Q: What does transition-state theory on RPBE with PBEsol's prefactor give for a single Ru adatom at a B step (with a triangular microfacet), with Ge in every third site of its edge, of Ru(0001) (remark: the same calculation in r2SCAN+rVV10 missed its lab check on barriers; the adatom is metastable, as it's lower once it enters or rearranges the surface; functionals disagree on its spin; the added element's arrangement is assumed; the prefactor is assumed, and may be tenfold off; only a scale, as the barrier is under 3 kT)?
A: The single-path rate of adatom descent at the step via atomic exchange at 100 °C is 2e+11 s⁻¹, the single-path rate of adatom descent at the step via atomic exchange at 250 °C is 4.6e+11 s⁻¹ and the single-path rate of adatom descent at the step via atomic exchange at 400 °C is 7.3e+11 s⁻¹.

Task: estimate the transition-state theory on r2SCAN+rVV10 result for one Mo adatom at the triangular-microfaceted B step of the Cu(111) surface (remark: this method missed its lab check on barriers; the adatom is metastable, as it's lower once it enters or rearranges the surface; the prefactor is assumed, and may be tenfold off).
Answer: single-path rate of adatom descent at the step via atomic exchange at 25 °C 1.2e+09 s⁻¹, single-path rate of adatom descent at the step via atomic exchange at 100 °C 4.5e+09 s⁻¹ and single-path rate of adatom descent at the step via atomic exchange at 250 °C 2e+10 s⁻¹

Q: What does transition-state theory on PBEsol give for an Mo self-adatom at a close-packed step on Mo(110), Ni impurities filling alternate edge positions (remark: the same calculation in r2SCAN+rVV10 missed its lab check on barriers; the adatom is metastable, as it's lower once it enters or rearranges the surface; the added element's arrangement is assumed; the prefactor is assumed, and may be tenfold off)?
A: The single-path rate of adatom descent at the step via atomic exchange at 25 °C is 1.8e+09 s⁻¹, the single-path rate of adatom descent at the step via atomic exchange at 100 °C is 7.4e+09 s⁻¹, the single-path rate of adatom descent at the step via atomic exchange at 250 °C is 3.8e+10 s⁻¹ and the single-path rate of adatom descent at the step via atomic exchange at 400 °C is 9.2e+10 s⁻¹.

Q: What does transition-state theory on r2SCAN+rVV10 give for a single Ir adatom at an A-type step on Ir(111) with 50% Zn in the edge row, at every other site (remark: this method missed its lab check on barriers; the adatom is metastable, as it's lower once it enters or rearranges the surface; the added element's arrangement is assumed; the prefactor is assumed, and may be tenfold off; only a scale, as the barrier is under 3 kT)?
A: The single-path rate of adatom descent at the step via atomic exchange at 25 °C is 2.1e+11 s⁻¹, the single-path rate of adatom descent at the step via atomic exchange at 100 °C is 3.5e+11 s⁻¹, the single-path rate of adatom descent at the step via atomic exchange at 250 °C is 6.3e+11 s⁻¹ and the single-path rate of adatom descent at the step via atomic exchange at 400 °C is 8.7e+11 s⁻¹.

Q: What does transition-state theory on r2SCAN+rVV10 with PBEsol's prefactor give for one Mo adatom at the triangular-microfaceted B step of the Rh(111) surface (remark: this method missed its lab check on barriers; the adatom is metastable, as it's lower once it enters or rearranges the surface; the slab's magnetism may be an artefact; the prefactor is assumed, and may be tenfold off; only a scale, as the barrier is under 3 kT)?
A: The single-path rate of adatom descent at the step via atomic exchange at 25 °C is 3.9e+11 s⁻¹, the single-path rate of adatom descent at the step via atomic exchange at 100 °C is 6e+11 s⁻¹, the single-path rate of adatom descent at the step via atomic exchange at 250 °C is 9.8e+11 s⁻¹ and the single-path rate of adatom descent at the step via atomic exchange at 400 °C is 1.3e+12 s⁻¹.